Computed values

YB (Cmcm), neutral B vacancy, 36-atom cell | DFT (PBEsol) | density of states within about 0.4 eV of the Fermi level: 0.669 states/eV per atom
FePtPdNi5 (P4/mmm), substitutional Mn impurity at the Fe site, on 1 of 4 sublattice sites | r2SCAN meta-GGA | density of states within about 0.4 eV of the Fermi level: 0.900 states/eV per atom | spin polarisation near the Fermi level: -58.73 % | net spin moment of the cell: 29.87 μB | largest spin moment on one atom: 3.696 μB
CaPt2AlSi (P4/nmm) | r²SCAN+SOC | density of states within about 0.4 eV of the Fermi level: 0.505 states/eV per atom
ordered NbSe1.5Te0.5 (P-6m2), neutral Te vacancy, simulation box of 36 atoms | vdW-DF-cx | density of states within about 0.4 eV of the Fermi level: 0.707 states/eV per atom
Ca5In2 (C2/c), neutral In interstitial, 28-atom cell | HISS | density of states within about 0.4 eV of the Fermi level: 0.302 states/eV per atom
ordered Hf0.25Ti0.75N (C2/m), substitutional Zr impurity at the Ti site (site 2 of 3), on 1 of 18 sublattice sites | HSE06 hybrid DFT | density of states within about 0.4 eV of the Fermi level: 0.327 states/eV per atom
SnZr2MoS8 (C2/m), neutral Zr vacancy, simulation box of 24 atoms | DFT (PBEsol) | density of states within about 0.4 eV of the Fermi level: 0.391 states/eV per atom
HfZr2N3 (P-6m2), neutral Hf vacancy, simulation box of 48 atoms | HSEsol | density of states within about 0.4 eV of the Fermi level: 0.210 states/eV per atom
Co3Ag2Cu3 (Cm), neutral antisite Co on the Ag sublattice (site 2 of 2), simulation box of 24 atoms | DFT (PBEsol) | density of states within about 0.4 eV of the Fermi level: 1.035 states/eV per atom | spin polarisation near the Fermi level: -67.82 % | net spin moment of the cell: 16.92 μB | largest spin moment on one atom: 1.721 μB
Ca2PtNi3 (R-3m), substitutional Sr impurity at the Ca site, on 1 of 8 sublattice sites | DFT (PBEsol) | density of states within about 0.4 eV of the Fermi level: 0.756 states/eV per atom
Pd3Ag7 (P-1), substitutional Zn impurity at the Ag site (site 3 of 4), on 1 of 21 sublattice sites | HSE06 hybrid DFT | density of states within about 0.4 eV of the Fermi level: 0.224 states/eV per atom
ZrCuGa (Pnma), substitutional Fe impurity at the Cu site, on 1 of 8 sublattice sites | r2SCAN meta-GGA | density of states within about 0.4 eV of the Fermi level: 0.602 states/eV per atom
Sr2NiZn3Ga4 (C222) | WC | density of states within about 0.4 eV of the Fermi level: 0.470 states/eV per atom
ordered Sr0.5Ca0.5N2 (C2), substitutional Ba impurity at the Sr site, on 1 of 4 sublattice sites | DFT (PBEsol) | density of states within about 0.4 eV of the Fermi level: 0.448 states/eV per atom
CaYPd8B2 (P-31m), neutral B vacancy, simulation box of 36 atoms | DFT (PBEsol) | density of states within about 0.4 eV of the Fermi level: 0.382 states/eV per atom
ScNi2Zn10 (P-1), Co substituting for Ni, 1 in 4 | DFT (PBEsol) | density of states within about 0.4 eV of the Fermi level: 0.480 states/eV per atom
Sc12ZrIn3 (P4/mmm) | HSE06 hybrid DFT | density of states within about 0.4 eV of the Fermi level: 1.039 states/eV per atom
La8AsSe4S3 (R-3m), substitutional Y impurity at the La site (next to 3 S and 3 Se), on 1 of 16 sublattice sites | DFT (PBEsol) | density of states within about 0.4 eV of the Fermi level: 0.505 states/eV per atom
Nb7Pt (R-3m), neutral Nb vacancy (site 2 of 3), simulation box of 32 atoms | DFT (PBEsol) | density of states within about 0.4 eV of the Fermi level: 0.877 states/eV per atom
Y3SnTe2 (C2/m), substitutional Zr impurity at the Y site (site 2 of 2), on 1 of 15 sublattice sites | EV93 | density of states within about 0.4 eV of the Fermi level: 0.388 states/eV per atom
Mg3Y2 (P4/mmm), neutral Y vacancy (8-fold site), simulation box of 40 atoms | r2SCAN meta-GGA | density of states within about 0.4 eV of the Fermi level: 0.795 states/eV per atom
MoPt3 (P4/mmm), neutral Pt vacancy (next to 12 Pt), simulation box of 36 atoms | OFR2 | density of states within about 0.4 eV of the Fermi level: 0.874 states/eV per atom
Cu3Au-type PtCu3, substitutional Fe impurity at the Pt site, dopant: Fe, 25% | DFT (PBEsol) | density of states within about 0.4 eV of the Fermi level: 0.543 states/eV per atom | spin polarisation near the Fermi level: -41.48 % | net spin moment of the cell: 3.202 μB | largest spin moment on one atom: 2.885 μB
NbPdCu4 (F-43m), substitutional Mn impurity at the Nb site, on 1 of 4 sublattice sites | DFT (PBEsol) | density of states within about 0.4 eV of the Fermi level: 0.513 states/eV per atom | spin polarisation near the Fermi level: -0.33 % | net spin moment of the cell: 4.127 μB | largest spin moment on one atom: 4.006 μB
Au7GaSn2Sb2 (I4/mmm) | SOGGA | density of states within about 0.4 eV of the Fermi level: 0.447 states/eV per atom
GeBi2Se4 (R-3m), neutral Ge-on-Bi antisite, under +0.8% of biaxial strain in the (0001) plane (on the ordered crystal's own axes), 28-atom cell | BEEF-vdW | density of states within about 0.4 eV of the Fermi level: 0.421 states/eV per atom
FeB (Cmcm), Au substituting for Fe, 1 in 12 | HSEsol | density of states within about 0.4 eV of the Fermi level: 0.233 states/eV per atom | spin polarisation near the Fermi level: -18.61 % | net spin moment of the cell: 30.91 μB | largest spin moment on one atom: 3.058 μB
La2ScRh4P3 (P-4m2), neutral La vacancy, 30-atom cell | r2SCAN meta-GGA | density of states within about 0.4 eV of the Fermi level: 0.515 states/eV per atom
Ti3Ni4 (R-3), substitutional Fe impurity at the Ni site (8-fold site), on 1 of 16 sublattice sites | DFT-LDA | density of states within about 0.4 eV of the Fermi level: 0.917 states/eV per atom
Sc4FeRuPd2 (P4/mmm) | SCAN | density of states within about 0.4 eV of the Fermi level: 0.317 states/eV per atom
Sr2AgGa (P21/m), substitutional Ba impurity at the Sr site (next to 4 Ag and 3 Ga), on 1 of 16 sublattice sites | optB88-vdW | density of states within about 0.4 eV of the Fermi level: 0.719 states/eV per atom
Mo2GaC MAX phase, substitutional Bi impurity at the Mo site, on 1 of 16 sublattice sites | r²SCAN+SOC | density of states within about 0.4 eV of the Fermi level: 0.574 states/eV per atom